According to RPBE//r²SCAN+rVV10, the etch step (*O)2Si(OH)2 + H2O(g) + H2O(g) → (*O)Si(OH)3 + *OH + H2O(g) (H2O breaking the Si-O back bond, with a second H2O as the proton's relay; once the site has reacted with 1 H2O) on Si₂N₂O (amorphous, surface groups per nm²: 1.7 NH₂, 3.4 OH, 3.4 NH) (reaction site: Si, initial bonds to O: 1.61, 1.62, 1.64 and 1.65 Å, bond broken: 1.65 Å, cell area: 1.18 nm²) (remark: r2SCAN+rVV10 missed its lab check on barriers; a higher saddle may lie on the way; its edge-sharing tetrahedra may be unusually reactive; one patch of a glass that a learned potential made; one site of one small amorphous model; the reference surface relaxed to a lower form; the surface is metastable, as it has a lower form) has a forward barrier from the adsorbed state of 1.74 eV, a TS energy relative to isolated reactants of 0.72 eV and an E(TS) − E(adsorbed products) of 1.39 eV.
At the r²SCAN+rVV10 level, the reaction Si-O + CH3OH → Si-OCH3 + H-O of one molecule with one Si-O bond in amorphous La2Si2O7 (at one 1.63 Å bond picked for a low transition state and for a low product, with the attacked Si bonded to 4 O, and the leaving O to 1 Si and 2 La at angles of 100° and 130° to the bond) (remark: barely checked against measurements; a learned potential made the glass; other bonds change too; probably about 0.2 eV too low, to judge by coupled cluster on molecules; the search is unsure in glasses with a metal; the highest of 2 saddles; includes the molecule's move from another atom, where it may react more easily) shows an ETS − E(lowest state of the molecule beside the bond) of 0.25 eV.
At the RPBE//r²SCAN+rVV10 level, the reaction Si3H8(g) + H* → SiH3* + Si2H6(g) (exchange with a surface group; the two bonds swap partners) at a surface Sn atom next to Ge on H-passivated Ge(001)-(2×1) (periodic surface cell, 2.56 nm²) (remark: not checked against measurements) shows an Ea (relative to the adsorbed state) of 1.82 eV, an ETS relative to separated reactants of 2.25 eV, a reverse activation barrier measured from the adsorbed final state of 2.27 eV and an overall reaction barrier, maximum energy rise from any state to a subsequent state, including product desorption of 2.25 eV.
At the RPBE//r²SCAN+rVV10 level, the reaction CH3* → CH2* + H* (decomposition of an adsorbed fragment; the group's H moves to a surface Si atom that is bonded to its site) at the two atoms of one dimer (Si-CH3 and bare Si) on otherwise H-covered 2×1 surface of 3C-SiC(001) (periodic surface cell, 1.52 nm²) (remark: r2SCAN+rVV10 missed its lab check on barriers) shows an activation barrier of 2.26 eV and a reverse barrier height Eb,rev of 1.60 eV.